{"formula": "AlCl3 adsorption on TiN(111) carrying a complete F overlayer in the positions of the next N plane", "case": "not dissociated, surface concentration 1.08E14 cm-2", "xc": "rev-vdW-DF2", "remark": "an idealized termination; at best metastable, as a reacted form is lower in r2SCAN+rVV10", "shortest bond from adsorbate Al to surface F [Å]": 2.01}